When the (11-20) surface of Ba2SrAg (R3m) (6.8 Å film) is calculated with PBEsol, the density of states N(E) averaged over approximately E$_{F}$ ± 0.2 eV is 1.369 states/eV per atom.
When monoclinic K$_{3}$BAs$_{2}$(110) surface (#15) (19.0 Å film) is calculated with r2SCAN, the electron affinity (EA) is 1.29 eV.
When a neutral vacant Mn site (Va$_{\mathrm{Mn}}$) in tetragonal VMnIr$_{2}$ (#123) (32-atom cell) is calculated with r2SCAN+rVV10 (remark: doubtful), the density of states N(E) averaged over approximately E$_{F}$ ± 0.4 eV is 0.852 states/eV per atom, the spin polarization near the Fermi level is -27.42 % and the total magnetization of the cell is 13.77 μ_B.
When a Sb substitutional on Si (Sb$_{\mathrm{Si}}$) in orthorhombic Cu$_{2}$FeSiSe$_{4}$ (#42) (1 in 4) is calculated with BEEF-vdW (remark: doubtful: it includes the strain energy of another functional's geometry), the ΔE$_{sub}$ is 1.10 eV.
When a neutral vacant Rb site (Va$_{\mathrm{Rb}}$) in tetragonal FrRb$_{2}$TaTe$_{4}$ (#121) (32-atom cell) is calculated with HSE06, the computed widest DOS gap near the Fermi level E$_{F}$ is 2.069 eV and the computed HOMO-LUMO gap is 0.000 eV.
We ran rev-vdW-DF2 on a neutral S-on-W antisite defect (S$_{\mathrm{W}}$) in trigonal Ta$_{2}$WMoS$_{8}$ (#156) (48-atom cell) and found that its density of states N(E) averaged over approximately E$_{F}$ ± 0.4 eV is 0.415 states/eV per atom.
When tetragonal Y$_{3}$ScAl$_{4}$(110) surface (#123) (12.4 Å film) is calculated with r2SCAN, the work function φ is 3.54 eV.
When hexagonal Ca$_{3}$Sn(10$\bar{1}$0) surface (#194) (12.3 Å film) is calculated with r2SCAN+SOC, the E$_{surf}$ is 0.73 J m-2.
When a neutral vacant Ru site (Va$_{\mathrm{Ru}}$) in tetragonal ScZrRuGa (#99) (32-atom cell) is calculated with r2SCAN, the average outward displacement of the defect's nearest neighbors is -0.058 angstrom and the maximum change in position of a host atom is 0.067 angstrom.
When tetragonal TiCoNiCu (#99) is calculated with PBEsol, the computed energy gap is 0.00 eV.
When a Ge substitutional on Ga (Ge$_{\mathrm{Ga}}$) in tetragonal Ti$_{2}$MoGa$_{2}$ (#127) (1 in 12) is calculated with r2SCAN, the ΔE$_{sub}$ is -0.73 eV.
We ran TM on cubic PdAuIn$_{2}$(110) surface (#225) (7.0 Å film) and found that its density of states N(E) averaged over approximately E$_{F}$ ± 0.2 eV is 0.324 states/eV per atom.
When cubic Ti$_{2}$MoAu(110) surface (#225) (8.9 Å film) is calculated with optB88-vdW, the work function φ is 4.71 eV.
We ran PBEsol on a (100) film of CaPt2Ga2 (about 8 Å thick (on the ordered crystal's own axes), with Ba for the outermost Ca) and found that its work function φ is 3.45 eV.
When the (10-10) surface of Sc8Te (P-62m) (14.5 Å film) is calculated with HSE06, the density of states N(E) averaged over approximately E$_{F}$ ± 0.2 eV is 0.773 states/eV per atom.
We ran r2SCAN+SOC on tetragonal Ti$_{3}$Mo$_{2}$Zn (#123) (remark: doubtful: it includes the strain energy of another functional's geometry) and found that its formation energy is -0.14 eV per atom.